| Compound | Space group | Case | Theory | D(E) averaged from about 0.4 eV below to about 0.4 eV above E_F [states/eV per atom] |
|---|---|---|---|---|
| rock-salt LaSe | Fm-3m | neutral La_i defect, 32 atoms per supercell | vdW-DF2 | 0.656 |